DFT-PBEsol predicts that V_C in zinc blende SiC (charge +2) (remark: from a small supercell, whose images affect the defect strongly; a lower structure may have been missed; this charge state may not be the stable one) has a distance from the vacant site to Si (the 4 nearest Si) of 2.00 Å.
DFT-PBEsol gives a vacancy on N's site in β-Si3N4 (P63/m) (2c (on the threefold axis) N site, charge +1) (remark: a lower structure may have been missed; this charge state may not be the stable one) a distance from the vacant site to Si (the 3 nearest Si) of 1.72 Å.